Calculated properties

When RbSmSe2 in No. 166 is calculated with r²SCAN+rVV10, the mean electron mass is 0.52 m_e.